reaction Ru(acac)3* + O* → Ru(acac)2* + CH3C(O)2CHC(CH3)O* on Ru(10-15), acac: acetylacetonate; rev-vdW-DF2 (remark: the saddle is only one stage's, and another may be higher; the barrier may be far too high, as the path may not begin at the reactant's lowest pose; DFT didn't follow the whole path); breaking Ru-O bond distance at the TS: 2.67 Å; C···O distance in the TS geometry (bond making): 1.49 Å; magnitude of the imaginary vibrational wavenumber at the saddle point, slab kept rigid: 153 cm-1; net atomic Bader charges summed over the adsorbate in the transition state: -1.92 e; ZPE difference between transition state and initial state: -0.02 eV